nitrogen on the oxygen site near the interface of a-Al2O3 on a-InGa3Zn2O8, d = 1.1 Å from interface 1 into a-InGa3Zn2O8, first shell 2 Ga / 1 In; r2SCAN meta-GGA (remark: one site in one model; shallow levels aren't counted; includes a wider rearrangement of the stack; a more oxidized form may be more stable; its depth differs with its charge); stable charge with the Fermi level at the VBM of amorphous InGa3Zn2O8 5 e; stable charge with the Fermi level at the CBM of amorphous InGa3Zn2O8 -1 e
N on O's site near the interface of amorphous HfO2 on amorphous InGa3Zn2O8, 6.4 Å into the amorphous InGa3Zn2O8 from interface 1, at a site bonded to 2 Ga + 1 In; HISS (remark: one site in one model; shallow levels aren't counted); stable charge with the Fermi level at the VBM of amorphous InGa3Zn2O8 1 e; stable charge with the Fermi level at the CBM of amorphous InGa3Zn2O8 -1 e